Calculated properties

- La₂FeAuC in P4/mmm, no. 123: DFT (r2SCAN) ε″ (interband, 3 eV) 7.5, ε″ (interband, 5 eV) 7.8
- ScPtAu₂ in P4mm, no. 99: DFT (r2SCAN) density of states at the Fermi level with spin-orbit coupling 0.27 per eV per atom